First-principles data

adsorbate-free Rh(111), surface Rh atom (bonded to 9 Rh, and to C of the adsorbate; level with the adsorbate-free surface's top heavy atom; one of 3 alike) beside reacted AlMe2(OiPr) (split into C4H10AlO (on Rh) and CH3 (on Rh)), surface coverage 1.01 nm⁻² | r2SCAN+rVV10 (remark: other products may be lower) | shortest Rh–Rh bond 2.63 Å | length of the longest rhodium–rhodium bond 2.71 Å | Rh(surface)-C(adsorbate) bond distance 2.24 Å